Simulation summary

MnRuP [P2_1/c, No. 14] was studied in r2SCAN, where its shortest Mn–P distance equals 2.29 Å and its shortest Ru–P distance equals 2.35 Å. Within r²SCAN+U, Bi2NiHfO6 [P2_1/c, No. 14] is found to have a shortest Hf–O distance of 2.09 Å, a shortest Ni–O distance of 2.10 Å and a shortest Bi–O distance of 2.24 Å. Na2PdPtO4 [P2/m, No. 10] was studied in r2SCAN, where its shortest Pt–O distance equals 2.03 Å, its shortest Pd–O distance equals 2.05 Å and its shortest Na–O distance equals 2.27 Å. LaCoGaN [P4/nmm, No. 129] was studied in r2SCAN, where its shortest Co–N distance equals 1.75 Å, its shortest Co–Ga distance equals 2.40 Å and its shortest La–N distance equals 2.41 Å. VPd2Pt5 [Pbam] was studied in r2SCAN, where its shortest V–Pt distance equals 2.68 Å, its shortest Pd–Pt distance equals 2.69 Å and its Pt–Pt nearest-neighbor distance equals 2.73 Å. KCrO3(IO3) [P2_1/c, No. 14] was studied in r²SCAN+rVV10, where its shortest Cr–O distance equals 1.59 Å, its shortest I–O distance equals 1.78 Å and its shortest K–O distance equals 2.69 Å. Within r2SCAN, Co4NiPt4 [I4/mmm, No. 139] is found to have a Co–Co nearest-neighbor distance of 2.41 Å and a shortest Ni–Pt distance of 2.63 Å. Within r²SCAN+rVV10, Sr3Br5Cl [P2/m, No. 10] is found to have a shortest Sr–Cl distance of 2.86 Å and a shortest Sr–Br distance of 3.02 Å.